When triclinic Sc8CaSiS10 in No. 1 is calculated with r²SCAN, the density is 3.05 g/cm³, the energy above competing phases is 59 meV/atom and the cohesive energy is 5.48 eV/atom.